Simulation summary

| Crystal | Space group | Functional | Result |
|---|---|---|---|
| BiMnO6SbSr | Pc | r²SCAN+U | per-atom electron population of the occupied Bi(6s) states 1.8; bismuth 6s band centre (filled states only, valence band top at zero) -9.04 eV; per-atom electron population of the occupied Bi(6p) states 1.3; bismuth 6p band centre (filled states only, valence band top at zero) -4.31 eV; per-atom electron population of the occupied Mn(3d) states 5.2; manganese 3d band centre (filled states only, valence band top at zero) -2.27 eV |
| NiV2Se4S2 | C2/m | r²SCAN+rVV10 | per-atom electron population of the occupied S(3p) states 4.4; centroid of the occupied S 3p PDOS (EF = 0) -3.71 eV |
| Tutton salt Rb2Mg(SeO4)2·6H2O | - | r2SCAN meta-GGA | per-atom electron population of the occupied Rb(4p) states 6.0; rubidium 4p band centre (filled states only, valence band top at zero) -7.89 eV; per-atom electron population of the occupied H(1s) states 0.4; hydrogen 1s band centre (filled states only, valence band top at zero) -6.28 eV; per-atom electron population of the occupied Se(4p) states 1.4; selenium 4p band centre (filled states only, valence band top at zero) -4.61 eV |
| Cu8GeSe6 | Cc | r2SCAN meta-GGA | per-atom electron population of the occupied Cu(3d) states 9.8; copper 3d band centre (filled states only, valence band top at zero) -2.12 eV; per-atom electron population of the occupied Ge(4s) states 1.3; germanium 4s band centre (filled states only, valence band top at zero) -10.11 eV; per-atom electron population of the occupied Ge(4p) states 2.3; per-atom electron population of the occupied Se(4p) states 4.7 |
| HNPa2Se2 | Ibam | r2SCAN meta-GGA | per-atom electron population of the occupied Pa(6d) states 2.0; centroid of the occupied Pa 6d PDOS (EF = 0) -4.53 eV; per-atom electron population of the occupied Pa(5f) states 1.7; centroid of the occupied Pa 5f PDOS (EF = 0) -1.75 eV; per-atom electron population of the occupied N(2p) states 3.7; centroid of the occupied N 2p PDOS (EF = 0) -4.34 eV |
| IrMo2Rh | Pmm2 | r2SCAN meta-GGA | per-atom electron population of the occupied Mo(4d) states 5.2; centroid of the occupied Mo 4d PDOS (EF = 0) -2.67 eV; per-atom electron population of the occupied Rh(4d) states 8.1; centroid of the occupied Rh 4d PDOS (EF = 0) -3.13 eV; per-atom electron population of the occupied Ir(5d) states 7.8; centroid of the occupied Ir 5d PDOS (EF = 0) -3.47 eV |
| Ba2ZnBiAs | P21/m | r²SCAN+rVV10 | per-atom electron population of the occupied Bi(6p) states 4.7; bismuth 6p band centre (filled states only, valence band top at zero) -1.74 eV; per-atom electron population of the occupied As(4s) states 1.8; arsenic 4s band centre (filled states only, valence band top at zero) -9.86 eV; per-atom electron population of the occupied As(4p) states 4.9; arsenic 4p band centre (filled states only, valence band top at zero) -1.60 eV |
| MoAs2O7 | P21/c | r²SCAN+U+rVV10 | per-atom electron population of the occupied Mo(4d) states 3.4; molybdenum 4d band centre (filled states only, valence band top at zero) -4.29 eV; per-atom electron population of the occupied As(4s) states 1.0; arsenic 4s band centre (filled states only, valence band top at zero) -7.57 eV; per-atom electron population of the occupied As(4p) states 1.4; arsenic 4p band centre (filled states only, valence band top at zero) -4.73 eV |
| YbPdSn2 | Cmcm | r2SCAN meta-GGA | per-atom electron population of the occupied Sn(5s) states 1.3; centroid of the occupied Sn 5s PDOS (EF = 0) -7.62 eV; per-atom electron population of the occupied Sn(5p) states 2.6; centroid of the occupied Sn 5p PDOS (EF = 0) -3.19 eV |
| CuLa3N | Pnma | r2SCAN meta-GGA | per-atom electron population of the occupied La(5d) states 2.0; centroid of the occupied La 5d PDOS (EF = 0) -1.64 eV; per-atom electron population of the occupied La(4f) states 0.2; centroid of the occupied La 4f PDOS (EF = 0) -1.89 eV; per-atom electron population of the occupied Cu(3d) states 9.6; centroid of the occupied Cu 3d PDOS (EF = 0) -3.07 eV |
| Ca2BiPdO6 | P21/c | r2SCAN meta-GGA | per-atom electron population of the occupied O(2p) states 5.1; centroid of the occupied O 2p PDOS (EF = 0) -3.38 eV |
| Sr3Al4Si2 | C2/m | r2SCAN meta-GGA | per-atom electron population of the occupied Al(3p) states 2.6; centroid of the occupied Al 3p PDOS (EF = 0) -2.44 eV; per-atom electron population of the occupied Si(3p) states 3.5; centroid of the occupied Si 3p PDOS (EF = 0) -2.73 eV |
| Cr2Cs3I9 | R-3c | r²SCAN+U+rVV10 | per-atom electron population of the occupied Cs(5p) states 6.0; cesium 5p band centre (filled states only, valence band top at zero) -7.57 eV; per-atom electron population of the occupied Cr(3d) states 4.7; chromium 3d band centre (filled states only, valence band top at zero) -2.38 eV; per-atom electron population of the occupied I(5p) states 5.4; iodine 5p band centre (filled states only, valence band top at zero) -1.61 eV |
| K2PbBe2F8 | R-3m | r2SCAN meta-GGA | per-atom electron population of the occupied F(2p) states 5.7; fluorine 2p band centre (filled states only, valence band top at zero) -2.10 eV |
| AuNi2Y5 | I4/mcm | r2SCAN meta-GGA | per-atom electron population of the occupied Y(4d) states 2.1; centroid of the occupied Y 4d PDOS (EF = 0) -1.74 eV; per-atom electron population of the occupied Ni(3d) states 8.9; centroid of the occupied Ni 3d PDOS (EF = 0) -2.06 eV; per-atom electron population of the occupied Au(5d) states 9.6; centroid of the occupied Au 5d PDOS (EF = 0) -4.96 eV |
| Mg6IrCu5 | Cmmm | r2SCAN meta-GGA | per-atom electron population of the occupied Ir(5d) states 8.8; centroid of the occupied Ir 5d PDOS (EF = 0) -2.29 eV; per-atom electron population of the occupied Cu(3d) states 9.9; centroid of the occupied Cu 3d PDOS (EF = 0) -3.17 eV |
| Ag2Ba6IrPt | R3 | r2SCAN meta-GGA | per-atom electron population of the occupied Ba(5p) states 6.0; centroid of the occupied Ba 5p PDOS (EF = 0) -14.04 eV; per-atom electron population of the occupied Ir(5d) states 8.9; centroid of the occupied Ir 5d PDOS (EF = 0) -1.73 eV; per-atom electron population of the occupied Pt(5d) states 9.5; centroid of the occupied Pt 5d PDOS (EF = 0) -2.79 eV |
| ordered Hf0.5Zr0.5Ir3 | P4/mmm | r2SCAN meta-GGA | per-atom electron population of the occupied Hf(5d) states 3.1; centroid of the occupied Hf 5d PDOS (EF = 0) -3.32 eV; per-atom electron population of the occupied Zr(4d) states 3.1; centroid of the occupied Zr 4d PDOS (EF = 0) -3.19 eV; per-atom electron population of the occupied Ir(5d) states 7.9; centroid of the occupied Ir 5d PDOS (EF = 0) -3.02 eV |
| Cr3MgO24S6 | R3 | r²SCAN+U | per-atom electron population of the occupied Cr(3d) states 4.0; chromium 3d band centre (filled states only, valence band top at zero) -2.68 eV; per-atom electron population of the occupied S(3p) states 1.2; sulfur 3p band centre (filled states only, valence band top at zero) -6.72 eV; per-atom electron population of the occupied O(2p) states 4.9; oxygen 2p band centre (filled states only, valence band top at zero) -3.47 eV |
| Ca6GaSn2 | P-62m | r2SCAN meta-GGA | per-atom electron population of the occupied Sn(5p) states 4.3; centroid of the occupied Sn 5p PDOS (EF = 0) -1.41 eV |
| CGe6V10 | P-31m | r2SCAN meta-GGA | per-atom electron population of the occupied C(2p) states 3.3; centroid of the occupied C 2p PDOS (EF = 0) -4.50 eV |
| AgAuCaIn | F-43m | r2SCAN meta-GGA | per-atom electron population of the occupied Ag(4d) states 9.9; centroid of the occupied Ag 4d PDOS (EF = 0) -5.12 eV; per-atom electron population of the occupied Au(5d) states 9.7; centroid of the occupied Au 5d PDOS (EF = 0) -4.63 eV; per-atom electron population of the occupied In(5s) states 1.5; centroid of the occupied In 5s PDOS (EF = 0) -5.59 eV |
| IrLa4Sn | C2/c | r2SCAN meta-GGA | per-atom electron population of the occupied Sn(5s) states 1.4; centroid of the occupied Sn 5s PDOS (EF = 0) -7.03 eV; per-atom electron population of the occupied Sn(5p) states 2.9; centroid of the occupied Sn 5p PDOS (EF = 0) -1.72 eV |
| YIr6Ge3Si | P-6m2 | r2SCAN meta-GGA | per-atom electron population of the occupied Y(4d) states 2.1; centroid of the occupied Y 4d PDOS (EF = 0) -3.28 eV; per-atom electron population of the occupied Ir(5d) states 8.1; centroid of the occupied Ir 5d PDOS (EF = 0) -3.37 eV; per-atom electron population of the occupied Ge(4s) states 1.3; centroid of the occupied Ge 4s PDOS (EF = 0) -9.94 eV |
| CuF6La | R-3 | r2SCAN meta-GGA | per-atom electron population of the occupied La(5d) states 0.8; lanthanum 5d band centre (filled states only, valence band top at zero) -2.25 eV; per-atom electron population of the occupied La(4f) states 0.2; lanthanum 4f band centre (filled states only, valence band top at zero) -1.43 eV; per-atom electron population of the occupied Cu(3d) states 8.6; copper 3d band centre (filled states only, valence band top at zero) -3.03 eV |
| FeGe2RuY | I-4m2 | r2SCAN meta-GGA | per-atom electron population of the occupied Y(4d) states 2.1; centroid of the occupied Y 4d PDOS (EF = 0) -2.83 eV; per-atom electron population of the occupied Fe(3d) states 6.6; centroid of the occupied Fe 3d PDOS (EF = 0) -3.19 eV; per-atom electron population of the occupied Ru(4d) states 7.5; centroid of the occupied Ru 4d PDOS (EF = 0) -2.58 eV |
| CaRh2GaP | I4mm | r2SCAN meta-GGA | per-atom electron population of the occupied P(3p) states 3.7; centroid of the occupied P 3p PDOS (EF = 0) -4.81 eV |
| Au2O16S4Sr | C2/c | r2SCAN meta-GGA | per-atom electron population of the occupied Au(5d) states 8.9; gold 5d band centre (filled states only, valence band top at zero) -3.45 eV; per-atom electron population of the occupied S(3p) states 1.2; sulfur 3p band centre (filled states only, valence band top at zero) -6.27 eV; per-atom electron population of the occupied O(2p) states 4.8; oxygen 2p band centre (filled states only, valence band top at zero) -3.18 eV |
| AlAmTaO5 | C2/c | r2SCAN meta-GGA | per-atom electron population of the occupied Al(3p) states 0.6; aluminum 3p band centre (filled states only, valence band top at zero) -7.08 eV; per-atom electron population of the occupied Am(6d) states 0.9; americium 6d band centre (filled states only, valence band top at zero) -6.27 eV; per-atom electron population of the occupied Am(5f) states 6.8; americium 5f band centre (filled states only, valence band top at zero) -0.19 eV |
| K2Mg2S3 | C2/c | r²SCAN+rVV10 | per-atom electron population of the occupied K(3p) states 6.0; potassium 3p band centre (filled states only, valence band top at zero) -12.75 eV; per-atom electron population of the occupied S(3p) states 5.4; sulfur 3p band centre (filled states only, valence band top at zero) -1.20 eV |
| Mo5Nb5W2 | C2/m | r2SCAN meta-GGA | per-atom electron population of the occupied Nb(4d) states 4.2; centroid of the occupied Nb 4d PDOS (EF = 0) -2.17 eV; per-atom electron population of the occupied W(5d) states 4.9; centroid of the occupied W 5d PDOS (EF = 0) -2.31 eV; per-atom electron population of the occupied Mo(4d) states 5.2; centroid of the occupied Mo 4d PDOS (EF = 0) -2.34 eV |
| C8H10Cu2I3NO2 | P-1 | r²SCAN+rVV10 | per-atom electron population of the occupied C(2p) states 2.5; carbon 2p band centre (filled states only, valence band top at zero) -7.15 eV; per-atom electron population of the occupied O(2p) states 4.3; oxygen 2p band centre (filled states only, valence band top at zero) -5.95 eV; per-atom electron population of the occupied I(5p) states 5.5; iodine 5p band centre (filled states only, valence band top at zero) -2.78 eV |